Relaxed structures from a DFT study of an O vacancy near the interface of HfO2 on GaN(0001)

They can include metastable forms and reference structures, such as a clean host or a free molecule. Learned potentials proposed many of the starting structures, and made any amorphous part.

A periodic cell (Ga75H4Hf36N75O72, charge +2), relaxed in r2SCAN:
262
Lattice="11.4785 0 0 -0.4415 11.47 0 0.3635 -0.1144 23.3649" pbc="T T T"
N 8.928 2.643 0.038
N 5.784 3.415 0.042
N 6.716 0.449 0.076
N 0.572 1.647 0.136
N 2.57 4.024 0.123
N 10.944 4.761 0.126
N 4.893 6.414 0.076
N 10.246 7.903 0.063
N 0.98 10.286 0.109
N 8.009 5.669 0.229
N 1.84 7.07 0.17
N 7.004 8.665 0.173
N 4.166 9.373 0.182
N 3.654 1.015 0.323
N 9.329 10.969 0.301
Ga 4.381 4.603 0.718
Ga 0.549 8.464 0.709
Ga 8.815 9.119 0.708
Ga 2.799 10.624 0.749
Ga 8.478 0.88 0.782
Ga 10.71 2.946 0.801
Ga 7.541 3.824 0.776
Ga 1.243 5.303 0.807
Ga 9.82 6.147 0.828
Ga 5.837 10.104 0.83
Ga 5.385 1.659 0.854
Ga 2.242 2.236 0.896
Ga 6.635 6.893 0.933
Ga 3.568 7.645 0.897
Ga -0.345 11.441 0.974
N 8.466 0.792 2.742
N 7.572 3.841 2.742
N 4.446 4.598 2.709
N 0.508 8.417 2.701
N 8.882 9.162 2.705
N 2.732 10.692 2.739
N 5.374 1.567 2.784
N 2.268 2.28 2.823
N 10.671 3.028 2.77
N 1.349 5.338 2.76
N 9.77 6.128 2.772
N 6.664 6.878 2.832
N 3.583 7.642 2.816
N 5.826 9.998 2.783
N -0.376 11.449 2.866
Ga 6.708 0.297 3.421
Ga 3.609 1.001 3.407
Ga 8.898 2.561 3.41
Ga 5.795 3.356 3.395
Ga 2.697 4.082 3.403
Ga 11.077 4.824 3.412
Ga 8.015 5.61 3.431
Ga 4.891 6.353 3.432
Ga 1.795 7.127 3.396
Ga 10.22 7.92 3.381
Ga 7.131 8.688 3.404
Ga 4.057 9.442 3.401
Ga 0.981 10.168 3.412
Ga 9.308 10.939 3.402
Ga 0.501 1.778 3.462
N 10.215 7.897 5.348
N 6.701 0.257 5.368
N 3.606 1.003 5.36
N 0.498 1.778 5.402
N 8.897 2.546 5.375
N 5.806 3.322 5.35
N 2.709 4.073 5.365
N 11.09 4.83 5.374
N 8.01 5.603 5.383
N 4.915 6.358 5.377
N 1.815 7.121 5.36
N 7.131 8.656 5.361
N 4.048 9.416 5.356
N 0.955 10.175 5.367
N 9.326 10.941 5.357
Ga 11.539 -0.02 5.989
Ga 8.465 0.753 6.009
Ga 5.374 1.53 5.981
Ga 2.278 2.278 5.992
Ga 10.658 3.056 6.035
Ga 7.569 3.816 6.009
Ga 4.477 4.578 6.005
Ga 1.378 5.339 6.009
Ga 9.779 6.116 6.01
Ga 6.678 6.879 6.014
Ga 3.586 7.635 5.992
Ga 0.495 8.395 6.006
Ga 8.892 9.162 6.01
Ga 5.81 9.932 5.989
Ga 2.723 10.685 5.99
N 11.542 -0.013 7.948
N 5.388 1.511 7.934
N 2.281 2.26 7.948
N 5.808 9.914 7.942
N 2.721 10.671 7.941
N 8.475 0.732 7.971
N 10.667 3.052 8.014
N 7.575 3.801 7.973
N 4.491 4.562 7.956
N 1.384 5.325 7.982
N 9.774 6.102 7.978
N 6.675 6.869 7.985
N 3.589 7.617 7.956
N 0.486 8.387 7.966
N 8.893 9.158 7.969
Ga 3.627 0.986 8.541
Ga 6.696 0.217 8.566
Ga 0.522 1.754 8.597
Ga 8.891 2.515 8.588
Ga 5.805 3.284 8.594
Ga 2.73 4.041 8.565
Ga 11.095 4.85 8.645
Ga 8.007 5.593 8.598
Ga 4.901 6.341 8.611
Ga 1.823 7.122 8.587
Ga 10.195 7.884 8.63
Ga 7.13 8.662 8.619
Ga 4.05 9.4 8.577
Ga 0.944 10.183 8.558
Ga 9.362 10.924 8.62
N 6.714 0.191 10.519
N 3.665 0.963 10.482
N 2.756 3.997 10.513
N 4.045 9.392 10.536
N 0.938 10.192 10.506
N 0.542 1.761 10.594
N 8.89 2.487 10.579
N 5.815 3.265 10.563
N 7.988 5.579 10.566
N 4.873 6.321 10.594
N 1.804 7.118 10.557
N 10.182 7.88 10.592
N 7.124 8.667 10.581
N 9.391 10.92 10.593
N 11.095 4.857 10.665
Ga 8.462 0.66 11.109
Ga 2.366 2.214 11.091
Ga 10.662 3.04 11.107
Ga 7.572 3.787 11.111
Ga 1.467 5.281 11.141
Ga 6.664 6.887 11.12
Ga 0.469 8.427 11.087
Ga 2.715 10.667 11.085
Ga 5.419 1.465 11.165
Ga 4.473 4.516 11.234
Ga 3.564 7.637 11.178
Ga 5.781 9.924 11.225
Ga 11.58 -0.032 11.255
Ga 9.713 6.134 11.305
Ga 8.884 9.152 11.339
O 2.089 5.336 12.887
H 8.858 9.251 12.892
O 2.578 10.795 12.918
O 5.495 1.194 12.992
O 2.517 2.018 12.99
O 10.548 2.815 12.99
O 6.42 6.886 12.981
O 0.593 8.559 12.976
O 8.383 0.57 13.057
O 7.669 3.741 13.061
O 4.729 4.228 13.099
O 9.274 6.305 13.095
O 3.415 7.877 13.073
O 5.668 9.929 13.106
O 0.36 0.083 13.151
Hf 1.603 6.997 13.833
Hf 0.722 2.04 13.904
Hf 8.753 2.287 13.944
Hf 3.93 0.768 14.046
Hf 6.422 5.13 14.015
Hf 5.149 8.095 14.177
Hf 1.092 10.113 14.284
O 11.456 5.944 14.649
Hf 6.801 11.075 14.56
Hf 3.616 4.379 14.841
O 4.85 6.195 14.776
O 1.579 3.599 14.864
Hf 9.543 6.37 15.002
O 6.849 8.959 15.004
O 7.43 1.704 15.307
O 2.447 6.011 15.437
O 2.685 10.766 15.374
O 5.464 0.247 15.512
O 10.089 2.166 15.529
O 3.821 2.288 15.528
O 7.689 5.69 15.521
O 1.38 8.288 15.482
O 1.153 1.073 15.562
O 5.605 4.054 15.705
O 11.192 10.117 15.748
O 8.518 10.89 15.798
O 4.163 8.524 16.021
Hf 0.738 4.843 16.232
O 9.649 7.966 16.215
Hf 10.993 0.321 16.672
Hf 5.851 2.157 16.677
O 10.058 4.979 16.658
Hf 7.9 9.131 16.68
Hf 4.072 10.425 16.874
Hf 2.951 7.211 17.007
O 2.64 4.283 17.064
O 6.183 10.188 17.146
Hf 2.391 2.151 17.162
Hf -0.002 8.625 17.171
Hf 9.386 3.062 17.302
O 4.623 5.974 17.338
O 0.27 3.23 17.363
O 7.438 3.426 17.382
Hf 6.622 5.498 17.38
O 0.611 6.505 17.476
O 6.986 7.52 17.718
O 3.534 0.529 17.829
O 1.995 8.925 17.887
O 0.987 0.917 18.025
O 10.598 10.237 18.129
O 9.88 1.329 18.164
O 4.381 2.805 18.157
O 6.122 0.942 18.337
O 8.414 5.82 18.656
Hf 10.37 5.781 18.728
O 8.172 9.643 18.687
Hf 3.788 4.723 18.789
O 4.394 9.839 18.84
O 2.96 6.686 19.043
O 10.413 7.759 19.026
O 5.844 4.832 19.198
Hf 6.349 10.595 19.165
Hf 11.607 2.274 19.275
O 2.082 3.098 19.323
O 10.095 3.753 19.277
Hf 7.893 7.637 19.641
Hf 4.351 1.14 19.682
Hf 2.831 8.943 19.75
Hf 9.665 10.548 19.922
O 8.354 0.194 20.435
O 6.424 8.897 20.376
O 11.34 0.643 20.48
O 2.421 10.721 20.459
O 5.566 2.515 20.715
O 5.73 0.063 20.765
O 3.892 4.726 20.947
O 10.079 5.919 20.884
O 1.364 7.924 20.882
O 9.043 8.757 20.94
O 1.316 5.218 20.964
Hf 6.148 4.431 21.142
O 6.913 6.468 21.107
O 4.029 7.941 21.073
O 2.86 1.564 21.203
O 11.588 2.981 21.246
O 7.968 3.473 21.183
O 11.197 9.871 21.154
Hf 10.845 7.863 21.295
Hf 7.124 1.362 21.514
Hf 2.111 3.441 21.5
Hf 2.67 6.482 21.5
Hf 1.447 -0.05 21.643
Hf 9.966 4.005 21.655
Hf 5.796 8.04 22.049
H 8.237 5.808 22.609
H 3.99 1 22.672
H 9.775 10.885 22.653

A periodic cell (Ga75H4Hf36N75O72, charge -2), relaxed in r2SCAN:
262
Lattice="11.4785 0 0 -0.4415 11.47 0 0.3635 -0.1144 23.3649" pbc="T T T"
N 6.719 0.426 0.065
N 0.572 1.627 0.143
N 8.919 2.613 0.051
N 5.769 3.423 0.067
N 2.563 4.005 0.139
N 10.941 4.738 0.142
N 4.875 6.412 0.133
N 10.257 7.877 0.078
N 0.988 10.274 0.103
N 1.848 7.057 0.171
N 7.004 8.647 0.207
N 4.161 9.365 0.207
N 3.65 1.008 0.307
N 7.994 5.656 0.264
N 9.327 10.944 0.293
Ga 4.361 4.599 0.731
Ga 0.552 8.446 0.7
Ga 8.826 9.088 0.696
Ga 2.792 10.618 0.746
Ga 8.478 0.859 0.778
Ga 5.385 1.655 0.826
Ga 10.698 2.93 0.784
Ga 7.541 3.805 0.771
Ga 1.237 5.29 0.794
Ga 9.816 6.123 0.822
Ga 5.837 10.089 0.84
Ga 2.236 2.229 0.892
Ga 3.553 7.636 0.914
Ga 6.623 6.872 0.952
Ga -0.342 11.419 0.954
N 8.449 0.768 2.741
N 7.552 3.821 2.746
N 4.424 4.585 2.724
N 0.496 8.404 2.702
N 8.868 9.145 2.704
N 2.716 10.684 2.742
N 5.357 1.551 2.77
N 2.252 2.263 2.822
N 10.655 3.005 2.769
N 1.331 5.327 2.759
N 9.752 6.11 2.775
N 3.563 7.632 2.834
N 5.811 9.983 2.793
N 6.645 6.864 2.851
N -0.393 11.428 2.854
Ga 6.688 0.286 3.423
Ga 3.593 0.992 3.413
Ga 8.879 2.542 3.407
Ga 5.772 3.341 3.399
Ga 2.673 4.067 3.406
Ga 11.06 4.804 3.408
Ga 7.996 5.59 3.437
Ga 4.87 6.338 3.445
Ga 1.775 7.111 3.406
Ga 10.205 7.904 3.378
Ga 7.119 8.673 3.414
Ga 4.039 9.432 3.41
Ga 0.963 10.153 3.414
Ga 9.294 10.918 3.402
Ga 0.485 1.755 3.459
N 10.186 7.884 5.34
N 6.67 0.244 5.364
N 3.574 0.994 5.365
N 0.476 1.754 5.395
N 8.86 2.525 5.365
N 5.765 3.31 5.353
N 2.673 4.059 5.358
N 11.058 4.81 5.364
N 7.974 5.584 5.381
N 4.883 6.341 5.381
N 1.785 7.105 5.363
N 7.106 8.642 5.368
N 4.02 9.406 5.359
N 0.927 10.157 5.365
N 9.3 10.921 5.355
Ga 8.436 0.731 6.014
Ga 5.344 1.517 5.998
Ga 2.245 2.277 6.018
Ga 10.625 3.03 6.028
Ga 7.531 3.797 6.021
Ga 4.428 4.565 6.029
Ga 1.345 5.319 6.025
Ga 9.745 6.102 6.005
Ga 6.643 6.862 6.032
Ga 3.559 7.62 6.007
Ga 0.463 8.376 6.018
Ga 8.868 9.144 6.034
Ga 5.783 9.92 6.003
Ga 2.692 10.672 6.003
Ga 11.069 11.43 6.007
N 5.348 1.496 7.935
N 9.723 6.095 7.946
N 3.562 7.607 7.948
N 5.775 9.904 7.942
N 2.678 10.658 7.941
N 11.503 -0.04 7.956
N 8.435 0.699 7.958
N 2.24 2.273 7.964
N 10.621 3.009 7.977
N 7.52 3.78 7.97
N 4.41 4.558 7.965
N 1.328 5.309 7.971
N 6.627 6.855 7.987
N 0.442 8.366 7.962
N 8.861 9.14 7.988
Ga 3.577 0.983 8.549
Ga 6.662 0.205 8.594
Ga 0.485 1.733 8.613
Ga 8.845 2.482 8.591
Ga 5.723 3.29 8.62
Ga 11.029 4.819 8.625
Ga 7.968 5.579 8.603
Ga 1.792 7.096 8.604
Ga 7.09 8.646 8.645
Ga 4.016 9.388 8.593
Ga 0.904 10.151 8.585
Ga 2.657 4.064 8.687
Ga 4.853 6.318 8.656
Ga 10.161 7.85 8.663
Ga 9.32 10.911 8.663
N 6.674 0.187 10.53
N 3.602 0.965 10.466
N 8.822 2.431 10.544
N 5.682 3.299 10.545
N 10.92 4.787 10.549
N 7.927 5.565 10.54
N 1.802 7.125 10.513
N 4.027 9.407 10.532
N 0.896 10.153 10.517
N 0.501 1.722 10.588
N 2.615 4.057 10.626
N 4.827 6.321 10.617
N 10.147 7.83 10.625
N 7.085 8.657 10.59
N 9.343 10.904 10.631
Ga 7.468 3.753 11.047
Ga 5.363 1.498 11.129
Ga 2.321 2.239 11.116
Ga 10.595 2.995 11.073
Ga 6.618 6.859 11.126
Ga 0.462 8.357 11.125
Ga 2.677 10.666 11.079
Ga 8.403 0.643 11.212
Ga 3.53 7.648 11.176
Ga 9.652 6.06 11.346
Ga 5.75 9.931 11.283
Ga 11.115 11.403 11.288
Ga 1.174 5.345 11.427
Ga 8.85 9.117 11.354
Ga 4.311 4.602 11.495
O 5.468 1.225 12.928
O 7.685 3.653 12.878
H 8.85 9.198 12.906
O 2.626 10.77 12.905
O 2.559 1.959 12.992
O 10.576 2.717 12.954
O 6.479 6.843 12.973
O 0.711 8.445 12.977
O 3.013 5.265 13.087
O 3.461 7.898 13.071
O 5.706 9.906 13.142
O 0.426 -0.002 13.156
O 8.347 0.566 13.157
O 5.147 4.123 13.184
O 9.164 6.129 13.161
Hf 1.71 6.729 13.719
Hf 0.738 1.959 13.921
Hf 4.004 0.747 14.037
Hf 8.828 2.402 13.971
Hf 6.734 5.101 14.092
Hf 5.207 8.027 14.147
Hf 1.233 9.947 14.261
O 0.042 5.845 14.682
Hf 7.023 10.988 14.743
O 1.651 3.521 14.849
Hf 3.813 4.416 14.773
O 5.01 6.143 14.803
O 6.907 8.909 14.971
O 8.706 4.117 15.1
Hf 9.564 6.051 15.067
O 2.845 10.668 15.335
O 5.625 0.285 15.506
O 3.975 2.271 15.531
O 2.514 5.923 15.466
O 1.483 8.17 15.456
O 1.283 0.98 15.569
O 7.778 1.66 15.626
O 7.573 6.335 15.739
O 11.316 10.026 15.715
O 5.864 4.055 15.767
O 8.655 10.602 15.906
O 4.255 8.459 16.046
Hf 0.837 4.761 16.243
O 9.772 7.761 16.328
Hf 11.11 0.217 16.674
Hf 5.976 2.151 16.716
Hf 7.9 8.714 16.654
O 10.205 4.934 16.848
Hf 4.211 10.392 16.818
Hf 9.313 3.009 16.936
Hf 2.983 7.171 16.974
Hf 2.439 2.077 17.054
O 2.68 4.163 17.094
Hf 0.073 8.522 17.114
O 6.309 10.125 17.082
O 0.312 3.082 17.252
O 4.602 5.864 17.339
Hf 6.62 5.476 17.408
O 0.745 6.441 17.484
O 7.453 3.436 17.576
O 3.605 0.445 17.779
O 2.063 8.871 17.88
O 9.923 1.371 17.993
O 6.793 7.515 17.991
O 1.084 0.875 18.058
O 10.714 10.157 18.133
O 4.399 2.713 18.235
O 6.184 0.858 18.348
O 8.466 5.883 18.646
Hf 10.423 5.746 18.735
O 8.261 9.473 18.655
Hf 3.767 4.649 18.799
O 4.482 9.799 18.817
O 3.001 6.642 19.099
O 10.655 7.711 19.118
Hf 6.455 10.495 19.099
Hf 11.591 2.256 19.198
O 5.82 4.81 19.26
O 1.994 3.248 19.378
O 10.201 3.807 19.407
Hf 4.398 1.017 19.637
Hf 2.896 8.907 19.712
Hf 7.897 7.556 19.752
Hf 9.733 10.431 19.872
O 8.424 0.121 20.362
O 11.359 0.586 20.405
O 2.478 10.7 20.433
O 6.5 8.923 20.48
O 5.805 -0.026 20.74
O 5.595 2.422 20.744
O 1.45 7.961 20.911
O 3.855 4.68 20.977
O 9.971 5.942 20.952
O 9.113 8.709 20.965
O 2.857 1.558 21.135
Hf 6.14 4.341 21.149
O 1.22 5.265 21.103
O 4.072 7.927 21.083
O 7.98 3.425 21.183
O 6.879 6.422 21.186
O 11.242 9.836 21.174
O 11.59 2.876 21.268
Hf 10.928 7.803 21.266
Hf 7.173 1.263 21.452
Hf 2.058 3.418 21.474
Hf 2.697 6.454 21.475
Hf 1.462 -0.064 21.579
Hf 9.983 3.991 21.56
Hf 5.796 8.025 22.076
H 8.239 5.772 22.638
H 9.772 10.854 22.644
H 3.977 0.998 22.655

A periodic cell (Ga75H4Hf36N75O72, charge +2), relaxed in HSE06:
262
Lattice="11.4785 0 0 -0.4415 11.47 0 0.3635 -0.1144 23.3649" pbc="T T T"
N 6.725 0.445 0.075
N 0.62 1.69 0.116
N 8.929 2.668 0.059
N 5.755 3.42 0.087
N 10.995 4.796 0.131
N 4.908 6.398 0.136
N 1.83 7.054 0.127
N 10.259 7.907 0.079
N 0.999 10.299 0.105
N 2.577 3.991 0.212
N 8.034 5.652 0.24
N 7.007 8.64 0.166
N 4.163 9.352 0.163
N 3.668 1.008 0.335
N 9.342 10.985 0.308
Ga 0.558 8.471 0.711
Ga 8.823 9.121 0.704
Ga 8.488 0.891 0.784
Ga 10.726 2.981 0.794
Ga 7.522 3.828 0.806
Ga 4.368 4.607 0.778
Ga 1.28 5.308 0.849
Ga 9.845 6.16 0.843
Ga 5.844 10.076 0.813
Ga 2.813 10.619 0.754
Ga 5.394 1.655 0.869
Ga 3.551 7.624 0.885
Ga 2.278 2.222 0.972
Ga 6.651 6.887 0.955
Ga -0.323 11.464 0.954
N 8.482 0.804 2.74
N 0.526 8.431 2.703
N 8.897 9.174 2.704
N 2.751 10.698 2.742
N 0.086 -0.002 2.849
N 5.392 1.571 2.795
N 10.692 3.042 2.766
N 7.584 3.85 2.759
N 4.46 4.606 2.753
N 1.37 5.355 2.791
N 9.788 6.137 2.782
N 3.591 7.648 2.809
N 5.84 10.002 2.77
N 2.287 2.278 2.876
N 6.683 6.887 2.85
Ga 6.728 0.298 3.418
Ga 3.636 0.998 3.43
Ga 8.918 2.572 3.412
Ga 5.811 3.36 3.416
Ga 2.713 4.092 3.433
Ga 11.094 4.837 3.427
Ga 8.034 5.622 3.443
Ga 4.906 6.37 3.443
Ga 1.812 7.147 3.413
Ga 10.235 7.934 3.384
Ga 7.149 8.701 3.409
Ga 4.076 9.445 3.399
Ga 0.996 10.184 3.412
Ga 9.329 10.951 3.396
Ga 0.509 1.787 3.477
N 6.729 0.267 5.362
N 3.634 1.016 5.374
N 0.516 1.794 5.411
N 8.925 2.561 5.372
N 5.833 3.334 5.364
N 2.731 4.092 5.387
N 11.109 4.847 5.386
N 8.035 5.621 5.388
N 4.936 6.381 5.386
N 1.836 7.143 5.369
N 10.235 7.916 5.352
N 7.155 8.678 5.365
N 4.073 9.431 5.356
N 0.975 10.194 5.369
N 9.351 10.96 5.353
Ga 11.557 -0.002 6.001
Ga 8.489 0.771 6.011
Ga 5.407 1.538 5.987
Ga 2.299 2.291 5.992
Ga 10.679 3.072 6.049
Ga 7.602 3.834 6.01
Ga 4.507 4.597 6.008
Ga 1.397 5.361 6.014
Ga 9.799 6.138 6.022
Ga 6.706 6.9 6.016
Ga 3.607 7.657 6
Ga 0.514 8.413 6.009
Ga 8.915 9.185 6.017
Ga 5.835 9.951 6
Ga 2.748 10.698 5.994
N 5.428 1.523 7.931
N 2.309 2.285 7.941
N 2.751 10.696 7.94
N 11.564 0.011 7.959
N 8.501 0.763 7.967
N 10.699 3.073 8.024
N 7.623 3.827 7.963
N 4.532 4.587 7.957
N 1.407 5.355 7.983
N 9.798 6.131 7.991
N 6.709 6.895 7.981
N 3.608 7.648 7.962
N 0.51 8.403 7.968
N 8.919 9.188 7.977
N 5.837 9.941 7.952
Ga 3.66 1.018 8.531
Ga 2.76 4.069 8.534
Ga 0.972 10.199 8.541
Ga 6.739 0.241 8.598
Ga 0.559 1.779 8.607
Ga 8.921 2.537 8.611
Ga 5.862 3.297 8.568
Ga 11.118 4.874 8.643
Ga 8.028 5.614 8.612
Ga 4.936 6.38 8.593
Ga 1.846 7.145 8.597
Ga 10.22 7.915 8.641
Ga 7.157 8.685 8.629
Ga 4.08 9.43 8.586
Ga 9.373 10.961 8.636
N 3.699 1.016 10.46
N 5.895 3.277 10.515
N 2.8 4.053 10.475
N 4.072 9.428 10.547
N 0.976 10.197 10.474
N 6.771 0.223 10.551
N 0.599 1.789 10.61
N 8.933 2.525 10.585
N 8.006 5.605 10.581
N 4.907 6.375 10.566
N 1.826 7.132 10.586
N 10.209 7.92 10.61
N 7.147 8.691 10.585
N 9.398 10.97 10.604
N 11.128 4.891 10.663
Ga 2.741 10.723 11.05
Ga 2.429 2.28 11.102
Ga 10.7 3.067 11.114
Ga 4.563 4.544 11.084
Ga 1.497 5.294 11.107
Ga 6.688 6.921 11.149
Ga 0.499 8.46 11.114
Ga 11.614 -0.033 11.193
Ga 8.5 0.731 11.229
Ga 5.454 1.498 11.162
Ga 7.623 3.806 11.176
Ga 3.588 7.673 11.18
Ga 5.815 9.958 11.247
Ga 9.732 6.165 11.289
Ga 8.897 9.2 11.335
O 2.529 10.969 12.845
O 4.819 4.209 12.923
O 2.064 5.248 12.941
H 8.819 9.328 12.897
O 5.472 1.228 12.968
O 2.611 2.353 12.996
O 10.643 2.886 12.977
O 6.384 6.919 13.002
O 0.634 8.588 13.003
O 0.387 -0.024 13.066
O 7.722 3.789 13.116
O 9.277 6.325 13.089
O 3.373 7.867 13.078
O 5.707 9.93 13.121
O 8.428 0.754 13.166
Hf 0.722 1.814 13.831
Hf 1.54 7.018 13.886
Hf 3.993 0.715 14.1
Hf 6.364 5.116 14.056
Hf 8.972 2.522 14.196
Hf 5.107 8.047 14.19
Hf 3.335 4.277 14.28
Hf 1.237 10.158 14.34
Hf 6.926 11.072 14.546
O 4.654 6.048 14.612
O 11.408 5.973 14.718
Hf 9.405 6.218 14.973
O 6.784 8.986 15.033
O 1.959 0.766 15.109
O 1.496 3.305 15.07
O 3.135 10.345 15.12
O 10.603 1.589 15.17
O 4.067 2.414 15.405
O 2.374 5.826 15.425
O 5.623 0.241 15.536
O 7.671 1.724 15.54
O 1.425 8.243 15.492
O 9.451 4.157 15.611
O 7.423 6.166 15.564
O 5.947 4.054 15.738
O -0.146 10.229 15.822
O 8.493 10.718 15.942
Hf 0.701 4.768 16.179
O 9.683 7.893 16.202
O 4.258 8.286 16.178
Hf 5.949 2.132 16.638
Hf 10.623 0.244 16.682
Hf 7.81 8.794 16.725
Hf 2.546 2.025 16.839
Hf 4.225 10.3 16.838
Hf 2.869 7.072 17.002
O 2.347 4.089 17.241
Hf -0.035 8.62 17.171
O 4.429 5.737 17.325
O 6.214 9.966 17.262
Hf 6.388 5.391 17.385
O 0.606 6.486 17.405
O 3.493 0.355 17.632
O 0.8 1.424 17.583
Hf 9.113 3.524 17.636
O 7.153 3.433 17.75
O 11.191 4.035 17.749
O 1.997 8.836 17.894
O 9.779 1.625 18.036
O 7.043 7.273 17.995
O 4.183 2.637 18.214
O 8.934 5.515 18.185
O 10.643 10.284 18.183
O 6.068 0.811 18.298
O 8.245 9.502 18.677
Hf 3.552 4.549 18.87
O 4.399 9.91 18.905
Hf 10.83 5.727 19.024
O 2.835 6.605 19.079
O 10.577 7.743 19.055
Hf 6.426 10.453 19.22
Hf 11.495 2.371 19.27
O 5.606 4.819 19.325
Hf 4.365 0.917 19.562
O 1.795 3.384 19.592
O 9.927 3.703 19.688
Hf 2.853 8.924 19.711
Hf 8.022 7.401 19.832
Hf 9.662 10.469 19.939
O 11.439 0.633 20.314
O 2.425 10.773 20.329
O 8.378 0.145 20.396
O 6.504 8.763 20.414
O 5.473 2.403 20.747
O 5.779 -0.038 20.768
O 0.578 5.864 20.753
O 9.564 6.086 20.858
O 3.468 4.712 21.023
O 1.418 8.218 20.962
O 9.073 8.719 20.962
O 3.973 7.8 21.074
O 2.82 1.542 21.171
O 7.835 3.407 21.244
Hf 6.053 4.307 21.211
O 6.845 6.334 21.162
O 11.123 9.889 21.247
Hf 10.889 7.811 21.3
O 11.498 2.992 21.365
Hf 2.436 6.505 21.384
Hf 7.093 1.29 21.493
Hf 1.017 11.356 21.585
Hf 1.998 3.233 21.66
Hf 9.837 4.034 21.719
Hf 5.74 7.954 22.059
H 8.225 5.817 22.634
H 3.997 1.015 22.689
H 9.798 10.873 22.663
